MgS (magnesium monosulfide) [R3m, No. 160] / r²SCAN / largest Pockels coefficient: 1.30 pm/V / largest n3r: 9.67 pm/V / largest n3r over the permittivity along the field: 1.47 pm/V
BaAu2SnSeS3 [P1] / r2SCAN and r2SCAN+rVV10 / largest Pockels coefficient: 4.65 pm/V / largest n3r: 73.3 pm/V / largest n3r over the permittivity along the field: 5.76 pm/V